DFT results

With PBEsol ΔSCF on r2SCAN+rVV10 geometries, we obtain for a surface Zn atom (bonded to 3 O, and to N of the adsorbate; 1.4 Å below the adsorbate-free surface's top heavy atom) beside intact adsorbed Ta(NMe2)5 on InGaZnO4 (amorphous, bare surface) (coverage 0.86 per nm²) (remark: its lab check passed, but had no case like this; one small patch, and a learned potential made the glass; partly dissociated, with a bond stretched by over 18%; its calibration, in a metal, may not carry over; at best metastable, as a reacted form is lower; a bond of the surface opens) a Zn 2p3/2 core-level binding energy (CLBE, from the surface's pre-adsorption vacuum level, aligned to one measured peak) of 1026.73 eV.
With r2SCAN ΔSCF on r2SCAN+rVV10 geometries, we obtain for a surface Zn atom (bonded to 3 O, and to Cl of the adsorbate; 1.4 Å below the adsorbate-free surface's top heavy atom) beside the adsorbed product of the step O-H* + AlCl3 → O-AlCl2* + HCl on hydroxylated (0001) surface of wurtzite ZnO with 5.6 bridging OH groups per nm² (coverage 0.92 per nm²) (remark: its lab check passed, but had no case like this; the slab has an unscreened polarization field; the slab's own field lowers the top's lines by roughly 0.2 eV against the substrate's; its calibration, in a metal, may not carry over; the product may have lower forms) a Zn 2p3/2 core-level binding energy (CLBE, from the surface's pre-adsorption vacuum level, aligned to one measured peak) of 1024.51 eV.